* SiH3(NEt2) adsorbed on bare W(110), coverage 0.88 per nm², intact: vdW-DF2 (remark: the same calculation in r2SCAN+rVV10 missed its lab check) ΔE_ads (negative means binding) -1.91 eV
* a-In–Ga–Zn–O with cation ratio In:Ga:Zn = 2:2:1, O atom (bonded to 1 In, 1 Ga and 1 Zn; 3.50 Å from the defect) at interstitial H (charge +1; as a hydroxyl; nearest metals In at 2.3 Å, In at 2.6 Å, In at 2.7 Å, In at 2.7 Å and Ga at 3.0 Å): r2SCAN (remark: not checked against measurements; a learned potential made the glass; includes a lasting rearrangement of the glass; without the cell's charged background, about 0.2 eV higher per unit of positive charge; with the core hole its sign may differ) initial-state O 1s core-level binding energy shift relative to the O average in the defect-free film -0.31 eV, initial-state contribution to the O 1s binding energy shift, referenced to the same atom with no defect present 0.00 eV
* gaseous NbMe2, name: dimethylniobium: ωB97M-V//ωB97X-D3(BJ) ΔE_relax (cation, neutral geometry → cation geometry) -0.22 eV
* InGaZnO4 (amorphous, low density, 5.53 g/cm³), O atom (neighbours Ga at 1.88 Å (which has 4 O), In at 2.12 Å (5 O), In at 2.20 Å (6 O); 3.09 Å from the defect) at an O vacancy holding one H (charge -1; as H on metal; the missing O was bonded to 1 In and 2 Ga; nearest metals Ga at 1.6 Å, In at 2.3 Å, Ga at 2.6 Å, Zn at 3.5 Å and Ga at 3.5 Å): r2SCAN (remark: such values missed their lab check; a learned potential made the glass; metals trap two of the electrons, and in HSE06 such forms are almost never as stable as charge +1; includes a lasting rearrangement of the glass) electric quadrupole coupling constant C_Q of the O-17 nucleus 4.81 MHz, asymmetry ηQ of the quadrupole coupling tensor 0.85
* non-crystalline HfO2 carrying 6.7 OH per nm² of surface, C atom (bonded to H and 2 O) of intact adsorbed HCOOH, adsorption density 0.84 nm⁻²: r2SCAN on r2SCAN+rVV10 geometries (remark: one small patch, and a learned potential made the glass; at best metastable, as a reacted form is lower) Bader effective charge of carbon in the ground state 1.70 e
* Pd at the Cu/β-Si3N4 coincidence phase boundary, (111) plane of Cu against (0001) plane of β-Si3N4, one impurity atom per 0.50 nm², near-coincidence match of 9:1 surface cells, in-plane rotation 0°, misfit accommodated by straining Si3N4 -0.3% and -0.3%: PBEsol (remark: not checked against measurements; an idealized interface, with no sites tried inside the Si3N4) segregation energy at the most stable site, relative to a substitutional site in bulk Cu (negative = favorable segregation) -0.11 eV
* elementary step MoF5* + B* ⟶ MoF4* + BF* on B-precovered Mo(110) at 23.2 B per nm², supercell area of 1.12 nm²: optB88-vdW//rev-vdW-DF2 (remark: the same calculation in rev-vdW-DF2 missed its lab check on clean surfaces' barriers; an adsorbed state may be short-lived; a ligand has nearly left the adsorbed molecule; the barrier may be too high, as the path starts above the reactants' lowest state; only an estimate, as no saddle converged) activation energy of the reverse reaction from the separately adsorbed products 2.57 eV
* Al-terminated C15 Al2La(100) with a flat, clean surface, (1×1) surface cell: PBEsol + Boltzmann transport (remark: the same calculation in r2SCAN missed its lab check on pure metals) diffusivity of surface scattering, 1 - p (0 if perfectly specular) 0.432, resistivity increase due to surface scattering times film thickness, per surface, for thick films, averaged over the direction of current flow 13.11 μΩ cm nm, surface-induced resistivity increment times thickness, Δρs·d, per surface (thick film, transport along the lower-resistivity of two orthogonal surface axes) 12.31 μΩ cm nm, excess resistivity–thickness product per surface of a thick film for transport along the more resistive of two orthogonal surface directions 13.90 μΩ cm nm, unrelaxed 1 − p, with p the Fuchs specularity parameter (0 for specular reflection) 0.330, Δρ·d per surface, thick-film limit, p = 0 30.33 μΩ cm nm
* Ru (No. 194), freestanding 1.17 nm thick membrane with (10-10) surface orientation, made, 10-atomic-layer slab, Ru-terminated on both sides with an unrelaxed first interlayer spacing of 0.78 Å: PBEsol on rescaled r2SCAN geometries (remark: not checked against measurements) E − E_bulk per atom at 0 K 0.486 eV per atom, excess energy per unit nominal surface area at 0 K 3.41 J/m^2
* cubic ZnSe, point defect Mg_Zn, electrically neutral, 1x10^20 defects/cc: PBEsol (partly with r2SCAN force constants) + T-matrix and Boltzmann transport (remark: the same calculation in r2SCAN missed its lab check) κL reduction at room temperature 8.4 %, thermal resistivity increment ΔW (300 K) 5.0 m K/kW
* Ta (Im-3m), Mo on Ta's site: r2SCAN + defect scattering theory (remark: spin-orbit coupling would change it) specific residual resistivity (dilute limit) 0.910 μΩ cm per at.%
* AgSbTe2 (No. 166), DFT-r2SCAN optimised crystal structure: r2SCAN with spin–orbit coupling + Boltzmann transport with a constant mean free path (remark: the same calculation in r2SCAN missed its lab check; without dispersion, so weakly bound layers or chains may lie too far apart; the lattice has imaginary phonons at 295 K in one or more functionals; the mean Hall coefficient's sign depends on the scattering that is assumed) low-field ordinary Hall constant at 295 K for a field applied along the a direction (positive if hole-like) 13.3 ×10⁻¹⁰ m³/C, ordinary Hall coefficient R0 in the low-field limit (T = 295 K, H ∥ c, negative for electrons) 16.5 ×10⁻¹⁰ m³/C, ordinary Hall coefficient R0 in the weak-field limit at 295 K, averaged over directions (negative for electron-like carriers) 14.4 ×10⁻¹⁰ m³/C